the reaction Al(C2H5)3* + TiBr4* → Al(C2H5)3Br* + TiBr3* on Al-terminated γ-TiAl(110) / harmonic transition-state theory on RPBE//rev-vdW-DF2 (remark: the saddle is only one stage's, and another may be higher; DFT didn't follow the whole path) / log10 of the forward rate constant in s⁻¹ (200 °C, per site at unit coverages): 10.2 / log10 of the forward rate constant in s⁻¹ (300 °C, per site at unit coverages): 10.9 / log10 of the forward rate constant in s⁻¹ (400 °C, per site at unit coverages): 11.4
BHCl₂/Mo(321) / RPBE//rev-vdW-DF2 (remark: the same calculation in rev-vdW-DF2 missed its lab check; some starts fell apart, so it may be short-lived) / adsorption energy (negative if bound): -1.42 eV / formation energy (against HCl(g), BH3(g) and H2(g)): -3.03 eV
dissociation of SiBrI* into SiBr* and I* on the Si-terminated TiSi(210) surface (lattice parameters b < c < a) / harmonic transition-state theory on r2SCAN+rVV10//rev-vdW-DF2 (remark: the same calculation in rev-vdW-DF2 missed its lab check on barriers) / log10 of the forward rate constant in s⁻¹ (200 °C): 10.7 / log10 of the forward rate constant in s⁻¹ (300 °C): 11.1 / log10 of the forward rate constant in s⁻¹ (400 °C): 11.3 / log10 of the backward rate constant in s⁻¹ (300 °C, per site at unit coverages): 12.2
cubic MgO (No. 225), recoiling O atom, single 35.7 eV recoil along [0.59 -0.85 -1] in a 184-atom cell at 0 K, 6-fold Mg coordination, launched 46° from the vector to a bonded neighbour, initial line of flight passing 0.8 Å from the Mg atom 3.5 Å ahead / r2SCAN molecular dynamics / potential energy over the perfect crystal's (at 27.68 fs): 20.29 eV / potential energy over the perfect crystal's (at 42.84 fs): 23.92 eV / potential energy over the perfect crystal's (at 62.86 fs): 27.06 eV / potential energy over the perfect crystal's (at 93.24 fs): 21.41 eV / potential energy over the perfect crystal's (at 139.22 fs): 21.59 eV / potential energy over the perfect crystal's (at 211.3 fs): 18.64 eV